Computed values

compound & symmetry & theory & calculated direct band gap [eV] \\
\hline
ferric selenite & No. 176 & r2SCAN0 & 5.07 \\